Simulation summary

formula  symmetry  system  functional  net magnetic moment μ [Bohr magnetons per atom]
ScMn2AlC  #123  ferromagnetic  MS2  0.5